DFT results

When RbMnVCl6 (C2) is calculated with r2SCAN+U+rVV10 shifted to the HSE06 gap, the refractive index at 13° from [001] at a wavelength of 589 nm is 1.73, the n (λ = 589 nm, E at 13° to a) is 1.77 and the refractive index at 589 nm for light polarized along b is 1.77.
When CaFe2F10 (Pc) is calculated with r2SCAN+U, the average Bader volume per Ca atom is 12.0 Å^3, the average Bader volume per Fe atom is 6.4 Å^3 and the average Bader volume per F atom is 15.8 Å^3.
We ran r2SCAN+U shifted to the HSE06 gap on Cu2FeO4 (Imma) and found that its refractive index extrapolated to infinite wavelength is 3.15, its high-frequency relative permittivity is 9.94, its RI at 589 nm is 4.42, its birefringence Δn at long wavelengths is 0.484, its birefringence value (Δn) at λ = 589 nm is 1.128 and its direct absorption onset at α = 1 μm⁻¹ is 1.71 eV.
We ran r2SCAN+U on BaCuFeCmO5 (P4mm) and found that its electron effective mass m* is 1.10 m0.